DFT results

Calculations on the initially bare amorphous InGaZnO4 surface at an adsorbed HCl coverage of 1.7 nm⁻² (1.16 nm^2 surface supercell) with r2SCAN+rVV10 (remark: a rebuilt layer, which a real surface needn't reach; one patch of a glass that a learned potential made) yield a number of broken back bonds in the cell of 1. With r2SCAN+rVV10, we obtain for initially bare anatase TiO2(101), after adsorbing 5.2 HBr per nm² (1.16 nm² cell) a number of broken back bonds in the cell of 0.0. Calculations on initially bare Mo(100), after adsorbing 15.2 N per nm² (0.79 nm² cell) with r2SCAN+rVV10 (remark: a rebuilt layer, which a real surface needn't reach; r2SCAN+rVV10's magnetism here may be an artefact) yield a number of broken back bonds in the cell of 11. With r2SCAN+rVV10, we obtain for pristine rutile SnO2(110) after substitution of 2 Cl for each of 7.0 O/nm² (1.29 nm^2 surface supercell) (remark: a rebuilt layer, which a real surface needn't reach; sensitive to the slab's thickness) a number of broken back bonds in the cell of 1.